DFT results

| compound | space group | system | functional | median energy of the optical transitions [eV] |
|---|---|---|---|---|
| CuAgSc2S4 | P222_1, #17 | 2 + 2 superlattice | HSE | 6.149 |
| Cd2C3 | C2/m, #12 | - | LAK | 4.611 |
| SnSiO4 | I41/a | - | r²SCAN | 11.08 |
| BiSbNb2O8 | Cm, #8 | 2 + 2 superlattice | r²SCAN | 6.138 |
| HfTiZr2S2Se6 | Pm | 1 + 1 superlattice | rev-vdW-DF2 | 2.017 |
| GaPO4 | I-4, #82 | - | GGA-PBEsol | 11.61 |
| ordered La2Se1.5S1.5 | Pm, #6 | 1 + 1 superlattice | GW (G0W0@r2SCAN) | 5.867 |
| Mg3ZnS4 | P-43m | - | vdW-DF2 | 6.438 |
| ordered Sc0.25Ga0.25In0.25Al0.25N | Pm, #6 | 1 + 1 superlattice | GGA-PBEsol | 6.104 |
| CuHg2BS4 | I-4, #82 | - | HSE | 5.318 |
| RbAuC2 | P4/mmm, #123 | - | N12-SX | 6.066 |
| KCuC2 | P4_2/mmc, #131 | - | GGA-PBEsol | 3.923 |
| Cd2OTe | I-42d, #122 | - | TASK | 5.281 |
| B2AsP | P-4m2, #115 | 4 + 4 superlattice | HSE | 7.000 |
| AlGaTe3 | Pmm2, #25 | 2 + 2 superlattice | PBE0 | 6.009 |
| PbS2 | Pnnm, #58 | - | GW (G0W0@HSE06) | 5.008 |